DFT results

| formula | symmetry | system | theory | 7th shortest Cr···Si contact distance among Si atoms adjacent to Cr or to its initial position [Å] | Cr–Si stretching force constant for the 7th nearest Si among the neighbors of Cr and of its initial site [eV/Å²] |
|---|---|---|---|---|---|
| 3C-SiC | F-43m | Cr on C's site, charge +1, 3 unpaired electrons, Cr relaxed off the site, like an interstitial beside a vacancy | GGA-PBEsol | 3.32 | -2.5 |